DFT-r2SCAN run on Cl6InK2Sc (space group R-3) finished: static k value = 11.4
DFT-r2SCAN run on AgCu2Sn (space group I-4m2) finished: volume = 15.7 Å³/atom
AM05 run on CaCuP (space group P63/mmc) finished: volume = 18.1 Å³/atom
PET-OMat-S (machine-learned potential) run on AgLiRuSc3 (space group I4/mmm) finished: bulk modulus B = 68 GPa
SevenNet-0 (machine-learned potential) run on FeAs2 (space group Pnnm) finished: enthalpy of formation = -0.30 eV/atom [observed: formation enthalpy = -44 kJ/mol (orthorhombic)]
DFT-PBEsol run on Al2HfSi (space group Cmcm) finished: volume = 16.2 Å³/atom
SevenNet-0 (machine-learned potential) run on AlInMg5 (space group P4/mmm) finished: enthalpy of formation = 0.03 eV/atom
DFT-PBEsol run on Ge3Si (space group P-4m2), +3% uniaxial strain along [001] finished: strain energy = 6.245 meV atom⁻¹, applied uniaxial stress (σ > 0 for tension) = 3.102 GPa
DFT-HSE06 run on Al2Au2MgNiZr3 (space group Amm2), on the lattice of MgZr3Ir2NiAl2 (remark: doubtful: it relaxed to a cell whose proportions differ from the given one's by over 8%) finished: calculated E_gap = 0.00 eV
B1WC run on ordered Ga0.8Al0.2P0.8Sb0.2 (space group Imm2), -3% biaxial strain in the (001) plane finished: calculated E_gap = 1.06 eV
rVV10 run on S4Se2V2Zr (space group P-3m1) finished: lowest zone-centre optic mode frequency (negative when imaginary) = 27.66 1/cm
DFT-HSE06 run on CuTi3 (space group Pm-3n) (remark: doubtful: it includes the strain energy of another functional's geometry) finished: enthalpy of formation = 0.01 eV/atom
DFT-PBEsol run on S3Sc2 (space group Immm) finished: G_VRH = 38.86 GPa, E_VRH = 96.49 GPa, isotropic Poisson ratio (VRH) = 0.241, longitudinal acoustic velocity (polycrystalline average) = 6.193 km s⁻¹, transverse sound velocity v_t of the polycrystalline aggregate = 3.616 km s⁻¹
HISS run on CeIr (space group P63/mmc) finished: density of states within about 0.2 eV of the Fermi energy = 0.701 states/eV per atom, mean Fermi velocity ⟨v_F⟩ = 4.152 10⁵ m/s
CAM-B3LYP run on F4O2Rb2S (space group I4/mmm) finished: calculated E_gap = 9.73 eV
DFT-HSE06 run on hexagonal SZn, +2.25% uniaxial strain along [1-100], other dimensions held finished: calculated smallest valence-to-conduction band gap at the same k-point = 3.173 eV [observed: unstrained SZn (2H, P63mc): band gap = 3.91 eV (2 K, gap at Gamma)]